Calculated properties

According to r2SCAN+U, AgCoF₆Rh [P312] (T = 600 K) has an ω at 50% κph accumulation (100 nm grains) of 50 cm⁻¹ and an ω at 90% κph accumulation (100 nm grains) of 189 cm⁻¹. According to r2SCAN, MgO₄Ru [P2/c] (T = 600 K) has an ω at 50% κph accumulation (100 nm grains) of 102 cm⁻¹ and an ω at 90% κph accumulation (100 nm grains) of 285 cm⁻¹.